{"compound": "Si dangling-bond center with three Si-O back bonds near the interface of nitrided SiO2 on (001)-oriented Si", "system": "5.8 Å into the amorphous SiO2 from interface 1, total charge 0, reaction: Si• + H2 → Si-H + H", "method": "r²SCAN+rVV10", "remark": "one path at one site in one model; the same calculation in HSE06 missed its lab check", "IS energy referenced to the separated reactants, neutral dangling bond and gas-phase H2 [eV]": 0.42, "energy of the transition state with respect to the neutral dangling bond plus free H2 [eV]": 0.81, "formation energy of the final state from the neutral dangling bond and gas-phase H2 [eV]": 0.61, "reaction energy ΔEr with non-interacting reactants and non-interacting products [eV]": 0.54}
{"compound": "a Si dangling bond (backed by two C and one N) near the interface of nitrided SiO2 on 4H-SiC(11-20)", "system": "0.6 Å into the 4H-SiC from interface 1, total charge 0, reaction: Si• + H2 → Si-H + H", "method": "RPBE", "remark": "one path at one site in one model; the same calculation in HSE06 missed its lab check", "IS energy referenced to the separated reactants, neutral dangling bond and gas-phase H2 [eV]": 0.47, "formation energy of the final state from the neutral dangling bond and gas-phase H2 [eV]": 1.15, "reaction energy ΔEr with non-interacting reactants and non-interacting products [eV]": 0.81}
{"compound": "a Ge dangling bond (backed by three O) near the interface of nitrided GeO2 on Ge(001)", "system": "5.1 Å into the amorphous GeO2 from interface 1, total charge 0, reaction: Ge• + H2 → Ge-H + H", "method": "DFT-r2SCAN", "remark": "one path at one site in one model; not checked against measurements", "IS energy referenced to the separated reactants, neutral dangling bond and gas-phase H2 [eV]": 0.06, "reaction energy ΔEr with non-interacting reactants and non-interacting products [eV]": 1.09}
{"compound": "N dangling bond (backed by two Si) near the interface of Si3N4 on the polar faces of Al0.25Ga0.75N", "system": "2.7 Å into the amorphous Si3N4 from interface 1, the metal face, (0001), of Al0.25Ga0.75N against Si3N4, total charge 0, reaction: N• + H2 → N-H + H", "method": "r²SCAN+rVV10", "remark": "one path at one site in one model; the released atom ends up bonded, not free; not checked against measurements", "IS energy referenced to the separated reactants, neutral dangling bond and gas-phase H2 [eV]": 0.60, "energy of the transition state with respect to the neutral dangling bond plus free H2 [eV]": 0.79, "formation energy of the final state from the neutral dangling bond and gas-phase H2 [eV]": -0.87, "reaction energy ΔEr with non-interacting reactants and non-interacting products [eV]": -0.08}
{"compound": "an N dangling bond (backed by three Ga) near the interface of SiO2 on the polar faces of GaN", "system": "0.8 Å into the GaN from interface 2, the N face, (000-1), of GaN against SiO2, total charge 0, reaction: N• + H2 → N-H + H", "method": "DFT-r2SCAN", "remark": "one path at one site in one model; the reactants have a lower arrangement; not checked against measurements", "IS energy referenced to the separated reactants, neutral dangling bond and gas-phase H2 [eV]": 0.59}
{"compound": "three-coordinate Ge site (all three neighbors Si) close to the interface in SiO2-covered unstrained Si0.75Ge0.25(001)", "system": "0.5 Å into the Si0.75Ge0.25 from interface 2, total charge 0, reaction: Ge• + H2 → Ge-H + H", "method": "DFT-HSE06", "remark": "one path at one site in one model; this method missed its lab check", "IS energy referenced to the separated reactants, neutral dangling bond and gas-phase H2 [eV]": 0.02, "energy of the transition state with respect to the neutral dangling bond plus free H2 [eV]": 1.42, "reaction energy ΔEr with non-interacting reactants and non-interacting products [eV]": 1.39}
{"compound": "three-Ga-backed N dangling-bond trap near Si3N4 on polar-face GaN", "system": "0.8 Å into the GaN from interface 2, the N face, (000-1), of GaN against Si3N4, total charge 0, reaction: N• + H2 → N-H + H", "method": "DFT-HSE06", "remark": "one path at one site in one model; the released atom ends up bonded, not free; the reactants have a lower arrangement; not checked against measurements", "IS energy referenced to the separated reactants, neutral dangling bond and gas-phase H2 [eV]": 0.41}